Computed values

Q: What does DFT (PBEsol) give for Se-site As (AsSe) (next to 3 Ag, 1 Bi and 2 Sb) in Ag2BiSbSe4 (Imma) (sublattice concentration 1/16)?
A: The calculated highest occupied to lowest unoccupied eigenvalue gap is 0.000 eV.

Task: estimate the DD-r²SCANH result for Mg-site Re (ReMg) in ringwoodite (dimagnesium silicate) (sublattice concentration 1/8).
Answer: calculated highest occupied to lowest unoccupied eigenvalue gap 4.001 eV, total magnetic moment per cell 1 μB and largest on-site spin moment 0.655 μB

Q: What does HLE16 give for a neutral vacancy on the Li sublattice (VLi) in Li2CrF6 (P42/mnm) (cell size N_atoms = 36)?
A: The calculated highest occupied to lowest unoccupied eigenvalue gap is 0.000 eV.

Task: estimate the r2SCAN meta-GGA result for In-site Sn (SnIn) (site 2 of 4) in In7AsSb6 (I-4m2) (sublattice concentration 1/14).
Answer: calculated highest occupied to lowest unoccupied eigenvalue gap 0.000 eV

Task: estimate the r²SCAN+D3(BJ) result for Se-site Bi (BiSe) (site 5 of 8) in Ga3AlSe4 (P3m1) (sublattice concentration 1/24).
Answer: calculated highest occupied to lowest unoccupied eigenvalue gap 0.000 eV

Task: estimate the DFT (PBEsol) result for Ga6SbAs5 (P31m).
Answer: calculated highest occupied to lowest unoccupied eigenvalue gap 0.105 eV

Task: estimate the DD-PBE0 result for Co2S25 (P1) (middle pair).
Answer: calculated highest occupied to lowest unoccupied eigenvalue gap 0.965 eV

Q: What does HSE06 hybrid DFT give for a neutral vacancy on the N sublattice (VN) (next to 3 Al and 1 Ga) in YGaAl6N8 (P-42m) (cell size N_atoms = 32)?
A: The calculated highest occupied to lowest unoccupied eigenvalue gap is 0.000 eV and the largest on-site spin moment is 0.046 μB.

Task: estimate the HSE06 hybrid DFT result for a neutral Ge-on-S antisite defect (GeS) (next to 1 Cr, 1 Cu and 2 Ge) in CuCrGeS4 (C2/m) (cell size N_atoms = 28) (remark: doubtful: the moment doesn't fit the electron count, so bands are partly filled on this k-mesh).
Answer: calculated highest occupied to lowest unoccupied eigenvalue gap 0.000 eV, total magnetic moment per cell 1.75 μB and largest on-site spin moment 3.157 μB

Q: What does HSE06 hybrid DFT give for vanadium-site Ir (Ir(V)) in gadolinium orthovanadate (I41/amd) (sublattice concentration 1/6)?
A: The calculated highest occupied to lowest unoccupied eigenvalue gap is 2.026 eV, the total magnetic moment per cell is 42 μB and the largest on-site spin moment is 6.944 μB.

Q: What does HSE06 hybrid DFT give for a neutral vacancy on the Ga sublattice (VGa) (site 2 of 4) in Ga4Al4As7Sb (Cm) (cell size N_atoms = 32)?
A: The calculated highest occupied to lowest unoccupied eigenvalue gap is 0.000 eV.

Task: estimate the HSE06 hybrid DFT result for As-site Bi (BiAs) in SC16 gallium(III) arsenide (Pa-3) (sublattice concentration 1/16).
Answer: calculated highest occupied to lowest unoccupied eigenvalue gap 0.051 eV

Q: What does HSE06 hybrid DFT give for a neutral Th-on-Fe antisite in ThFe4P12 (Im-3) (34-atom cell)?
A: The calculated highest occupied to lowest unoccupied eigenvalue gap is 0.168 eV.

Q: What does DFT (PBEsol) give for Ga-site N (NGa) (3-fold site) in iron trigallide (P42/mnm) (sublattice concentration 1/24)?
A: The calculated highest occupied to lowest unoccupied eigenvalue gap is 0.067 eV.

Task: estimate the DD-r²SCANH result for Ga-site Bi (BiGa) in β-gallium(III) nitride (sublattice concentration 1/27).
Answer: calculated highest occupied to lowest unoccupied eigenvalue gap 1.508 eV

Task: estimate the HSE06 hybrid DFT result for a neutral vacancy on the Sb sublattice (VSb) (site 6 of 8) in In5Al3Sb8 (Cm) (cell size N_atoms = 48).
Answer: calculated highest occupied to lowest unoccupied eigenvalue gap 0.000 eV